Calculated properties

formula & space group & case & functional & remark & result \\
\hline
hexagonal rhenium (Re) & P63/mmc & brittle cleavage parallel to the (0001) crystallographic plane, cut across the 2.23 Å interlayer gap & r2SCAN meta-GGA & in r2SCAN the structure is unstable, or nearly so, even before it's strained & cleavage stress σ at an opening of 1.05 Å (unrelaxed) 31.9 GPa; cleavage stress σ at an opening of 1.4 Å (unrelaxed) 21.3 GPa; cleavage stress σ at an opening of 1.9 Å (unrelaxed) 11.1 GPa; cleavage stress σ at an opening of 2.6 Å (unrelaxed) 3.95 GPa; cleavage stress σ at an opening of 3.6 Å (unrelaxed) 0.84 GPa \\
cubic beryllium telluride (BeTe) & F-43m & brittle cleavage parallel to the (111) crystallographic plane, cleaved between atomic layers 2.45 Å apart, one surface Be-terminated and the other Te-terminated & r2SCAN meta-GGA & - & cleavage stress σ at an opening of 0.15 Å (unrelaxed) 6.97 GPa; cleavage stress σ at an opening of 0.3 Å (unrelaxed) 10.7 GPa; cleavage stress σ at an opening of 0.45 Å (unrelaxed) 12.5 GPa; cleavage stress σ at an opening of 0.6 Å (unrelaxed) 13.1 GPa; cleavage stress σ at an opening of 0.66 Å (unrelaxed) 13.2 GPa; cleavage stress σ at an opening of 0.8 Å (unrelaxed) 13.0 GPa \\